crystal & space group & system & functional & remark & result \\
\hline
MgO & Fm-3m & N on O's site, net spin 1 μB at charge 0 and 0 μB at charge -1 & HSE06 & the carrier changes its orbital on the way; such barriers missed their lab check, and real ones can be far lower & classical electron-capture energy barrier from the crossing of the configuration-coordinate curves, initial charge 0 1.51 eV; Marcus-theory energy barrier to electron capture, initial charge 0 1.55 eV; ΔE$_{b}$ for h⁺ capture (Marcus), initial charge state -1 0.26 eV \\
amorphous SiO$_{2}$ with a surface OH density of 4.1 nm⁻² & - & C atom (in C3H8HfN; bonded to 3 H and N) of the adsorbed product of the step O-H* + (O)2Hf(NEtMe)2* → (O)3Hf(NEtMe)* + HNEtMe (earlier: Hf(NEtMe)4 binds at O-H and loses NEtMe as HNEtMe, then the grafted group loses NEtMe as HNEtMe to another O-H), 0.69 nm⁻² coverage & r2SCAN ΔSCF on r2SCAN+rVV10 geometries & not checked against measurements; one small patch, and a learned potential made the glass; the surface is metastable, as it has a lower form; the product may have lower forms & core-level shift of C 1s, referenced to C bonded to 3 H and N in isolated Hf(NEtMe)4, mean of 4 such atoms 0.53 eV; initial-state part of the C 1s shift relative to C bonded to 3 H and N in gaseous Hf(NEtMe)4, a mean over 4 such atoms 0.81 eV; ΔE$_{FS}$ for C 1s relative to C bonded to 3 H and N in gaseous Hf(NEtMe)4, mean of 4 such atoms -0.28 eV \\
Rh & Fm-3m & Cu-O pair (Cu on Rh's site and interstitial O), 108-site supercell, 4.20 Å apart, sharing 1 host neighbour, O beside 4 Rh & r²SCAN & - & V$_{rel}$(pair) − ΣV_rel(isolated defects) -0.3 Å3; greatest distance moved by a host atom 0.32 Å; QTAIM atomic charge q(Cu) 0.23 e; minimum Cu-Rh distance 2.51 Å; off-center displacement of Cu 0.09 Å; QTAIM atomic charge q(O) -0.85 e \\
IrSi & Pnma & Ar migration by the interstitial mechanism, on the way Ar takes a site of Si and pushes that atom out, in the fastest direction, along [010], under 1 bar of Ar, as if the solution stayed dilute and no compound formed & r2SCAN + harmonic transition-state theory & not checked against measurements; the small cell strains the interstitial, raising its energy; the small cell strains the saddle, raising its energy; one saddle of the network is mostly a move of host atoms, with an assumed prefactor; a lower path may have been missed & log10 P (permeability in atoms/m/s, T = 100 °C) -126.7; log10 P (permeability in atoms/m/s, T = 400 °C) -63.7; log10 P (permeability in atoms/m/s, T = 800 °C) -34.5 \\
monoclinic HfO$_{2}$ & - & N–Ti complex (N$_{O}$–Ti$_{Hf}$), charge +2, spin 1/2, on the O site with 3 Hf at a mean 2.08 Å, about C1 symmetry, nucleus: O with 1 Ti at 1.93 Å and 2 Hf at 2.13 to 2.20 Å, 2.46 Å from the atom with the most spin & PBEsol on HSE06 geometries & - & isotropic hyperfine interaction with the oxygen-17 nucleus -9.48 MHz; electron–nuclear dipolar coupling constant T for ¹⁷O (A∥ = A$_{iso}$ + 2T) -11.7 MHz; nuclear quadrupole coupling constant of ¹⁷O -1.40 MHz; net spin within the atom's Voronoi cell 0.077 electrons \\
wurtzite GaN & P63mc & interstitial Ta, net spin 1 μB at charge +2 and 0 μB at charge +1, in a metastable form at charge +1 & r²SCAN & the same atoms are lower as another defect; one charge would lose its carrier to a band & total mass-weighted distortion ΔQ (+2/+1) 6.63 amu^½ Å; peak atomic displacement for the +2/+1 charge-state pair 0.63 Å \\
MoO$_{2}$(acac)2* to MoO(acac)2* + O* conversion on the (110) surface of molybdenum precovered with 14.3 aluminum atoms per nm² & - & 1.75 nm² cell, acac: acetylacetonate & rev-vdW-DF2 & this method missed its lab check on clean surfaces' barriers; no saddle, as the path falls straight to the products & E$_{a}$ along the proposed path (from the adsorbed reactant) 0.12 eV; maximum energy along the proposed reaction path, relative to the gas-phase reactant -4.97 eV \\
MgF2(110) & - & reaction Mg(en)* + 2 F* → Mg vacancy + MgF2(en)(g) (en = ethylenediamine) at a top Mg atom (originally bonded to 5 F), 1.58 nm² cell & HSE06-D3(BJ)//r2SCAN+rVV10 & not checked against measurements & energy cost of releasing the etch product from the surface into the gas phase 6.48 eV \\